First-principles data

HSE06 on r2SCAN geometries gives an In atom (bonded to 4 O; to 5 O without the defect; 2.40 Å from the defect) at an O vacancy (charge +2; the missing O was bonded to 2 In and 1 Ga; nearest metals Ga at 2.0 Å, In at 2.4 Å, Zn at 2.8 Å, Ga at 2.8 Å and In at 2.8 Å) in InGaZnO4 (amorphous, low density, 4.75 g/cm³) (remark: such values missed their lab check, which had only other elements; a learned potential made the glass; includes a lasting rearrangement of the glass) a quadrupole coupling constant C_Q of ¹¹⁵In of -275 MHz.